Computed values

| formula | space group | method | modulus of rigidity (G) [GPa] | modulus of elasticity in tension [GPa] |
|---|---|---|---|---|
| CsK2Au3Sb2 | R-3m | r2SCAN+rVV10 | 13 | 32 |